Ta4CN3 (space group P-6m2), (11-20) surface, 7.4 Å film
functional: LDA
density of states within about 0.2 eV of the Fermi energy: 0.534 states/eV per atom

CuSr2 (space group I4/mcm)
functional: rev-vdW-DF2
density of states within about 0.2 eV of the Fermi energy: 0.848 states/eV per atom

Ni2AgCuIn8 (space group P422), (110) surface, 13.9 Å film
functional: BEEF-vdW
density of states within about 0.2 eV of the Fermi energy: 0.508 states/eV per atom

AgInTi (space group P63/mmc), (11-20) facet, 4.6 Å thin film
functional: HSE12s
density of states within about 0.2 eV of the Fermi energy: 0.715 states/eV per atom

AsYZr (space group P4/nmm), (100) facet, 4.1 Å thin film
functional: MS0
density of states within about 0.2 eV of the Fermi energy: 1.669 states/eV per atom

C2NZr3, slab cut parallel to the (10-10) plane, around 8 Å thick, {211} surface in the parent cubic setting
functional: HSE06
density of states within about 0.2 eV of the Fermi energy: 0.419 states/eV per atom

Mo5V4 (space group I4/mmm), (110) facet, 12.9 Å thin film
functional: SCAN+rVV10
density of states within about 0.2 eV of the Fermi energy: 0.750 states/eV per atom

CoGe2Zr3 (space group Pnma), (001) facet, 10.4 Å thin film
functional: LDA
density of states within about 0.2 eV of the Fermi energy: 0.864 states/eV per atom

Co2Ni2Pt (space group I4/mmm), (110) facet, 5.5 Å thin film
functional: r²SCAN
density of states within about 0.2 eV of the Fermi energy: 1.106 states/eV per atom
spin polarisation near the Fermi level: -69.50 %
highest spin moment of any atom: 2.104 μ_B

Sn3Te (space group P4/mmm), (110) facet, 6.1 Å thin film
functional: PBEsol
remark: doubtful
density of states within about 0.2 eV of the Fermi energy: 0.535 states/eV per atom

Co4NiPd (space group P3m1), (11-20) facet, 5.1 Å thin film
functional: HSE06
remark: doubtful: the run may have ended in a false, metastable or unconverged electronic or spin state
density of states within about 0.2 eV of the Fermi energy: 0.194 states/eV per atom
spin polarisation near the Fermi level: 64.35 %
highest spin moment of any atom: 2.257 μ_B

Fe4Si2Zr (space group P42/mnm), (001) facet, 9.2 Å thin film
functional: PBEsol
density of states within about 0.2 eV of the Fermi energy: 0.951 states/eV per atom
spin polarisation near the Fermi level: -2.92 %
highest spin moment of any atom: 2.121 μ_B

Co5Mo (space group P-62m), (10-10) facet, 11.3 Å thin film
functional: r²SCAN
remark: doubtful
density of states within about 0.2 eV of the Fermi energy: 1.053 states/eV per atom
spin polarisation near the Fermi level: -29.99 %
highest spin moment of any atom: 1.906 μ_B

Ca3Pt4Si2 (space group C2/m), (010) facet, 8.5 Å thin film
functional: vdW-DF-cx
density of states within about 0.2 eV of the Fermi energy: 0.511 states/eV per atom

Al2Cu4Sr3 (space group C2/m), (110) facet, 8.0 Å thin film
functional: PBEsol
density of states within about 0.2 eV of the Fermi energy: 0.669 states/eV per atom

Co2Cu3Ni (space group P3m1)
functional: MS0
density of states within about 0.2 eV of the Fermi energy: 0.496 states/eV per atom
spin polarisation near the Fermi level: -36.25 %
highest spin moment of any atom: 1.878 μ_B